{"compound": "Pd₃Ni₃GeSi₂", "space_group": "P6̄", "method": "SevenNet-l3i5 (machine-learned potential)", "Hill shear modulus [GPa]": 43.19, "isotropic Young's modulus in the Voigt–Reuss–Hill (VRH) scheme [GPa]": 119.8, "elastic constant C11 [GPa]": 228.1, "elastic constant C12 [GPa]": 147.3, "elastic constant C13 [GPa]": 158.9, "elastic constant C33 [GPa]": 212.6}
{"compound": "Nb", "space_group": "Im3̄m", "system": "+2% biaxial strain parallel to (001), zero out-of-plane strain", "method": "r2SCAN", "density of states within about 0.2 eV of the Fermi energy [states/eV per atom]": 1.520, "average Fermi velocity [10⁵ m/s]": 5.555, "mean in-plane stress (negative in compression) [GPa]": 7.215}
{"compound": "Rb₂PtC₂", "space_group": "P3̄m1", "method": "r2SCAN", "electron effective mass m* [m_0]": 0.30}
{"compound": "WNb", "space_group": "Cmmm", "method": "LDA", "density of states within about 0.2 eV of the Fermi energy [states/eV per atom]": 0.566, "average Fermi velocity [10⁵ m/s]": 8.214}
{"compound": "YSi₂VO₈", "space_group": "I4̄m2", "method": "PBEsol0", "theoretical electronic band gap [eV]": 2.78}
{"compound": "PbZnSSe", "space_group": "R3m", "method": "PBEsol", "formation enthalpy [eV per atom]": -0.47}
{"compound": "LiBiO₃", "space_group": "R3̄c", "system": "using the LiNbO₃ cell parameters", "method": "PBE0@PBE", "theoretical electronic band gap [eV]": 3.18, "measured": "unstrained LiBiO3 (Pccn): optical gap = 1.8 eV (diffuse reflectance)"}
{"compound": "MgAg2", "space_group": "Fd-3m", "system": "on the lattice of MgCu2", "method": "vdW-DF", "remark": "without LO-TO splitting", "highest optical phonon frequency at Γ [cm⁻¹]": 454}
{"compound": "NiPt5GeSi5", "space_group": "Pm", "method": "r2SCAN", "formation enthalpy [eV per atom]": -0.52}
{"compound": "CsFeS₂", "space_group": "Immm", "system": "uniaxial [010] strain of +1%", "method": "PBEsol", "theoretical electronic band gap [eV]": 0.78}
{"compound": "Pb₃CdSeTe₃", "space_group": "Pmmm", "method": "PET-OMat-S (machine-learned potential)", "volume per atom [Å3/atom]": 32.4}
{"compound": "ordered In₀.₅Al₀.₅N", "space_group": "P3m1", "method": "HSE06@PBE", "theoretical minimum direct energy gap [eV]": 1.618, "measured": "In0.5Al0.5N (alloy, wurtzite, P63mc): optical gap = 2.56 eV (film, sputtered on sapphire, degenerate n-type 10^20-10^21 cm-3, Burstein-Moss shifted)"}
{"compound": "LaErPAs", "space_group": "R3m", "method": "r2SCAN", "remark": "doubtful: it includes the strain energy of another functional's geometry", "formation enthalpy [eV per atom]": -1.66}
{"compound": "SrTi₂HfO₆", "space_group": "P4/mmm", "method": "MACE-MPA-0 (machine-learned potential)", "remark": "without LO-TO splitting", "highest optical phonon frequency at Γ [cm⁻¹]": 775}
{"compound": "monoclinic InSe", "space_group": "C2/m", "system": "+2.25% uniaxial strain along [010]", "method": "PET-OMAD-S+D3(BJ) (machine-learned potential)", "lowest zone-centre optic mode frequency (negative when imaginary) [cm⁻¹]": 41.31}
{"compound": "Cd5HgS2Se4", "space_group": "P3m1", "method": "PET-OMat-S (machine-learned potential)", "B_0 [GPa]": 46}